- CdSn₃Te₄ [P4/mmm], (110) face, 9.3 Å slab: TASK electron affinity 3.66 eV
- Co₁₀NiCu [P3m1]: LDA density of states N(E) averaged over approximately EF ± 0.4 eV 1.115 states/eV per atom, spin polarization P close to the Fermi level -31.08 %, maximum atom-resolved spin moment 1.580 μ_B
- Y₂I₃ [C2/m], Ti substitutional on Y (Ti_{Y}) (9-fold site), site fraction 1/12: rVV10 substitution energy 1.59 eV
- SrRuSi₃ [I4mm]: PBEsol frequency of the lowest Γ-point optical mode (negative values denote imaginary frequencies) 141.1 cm^-1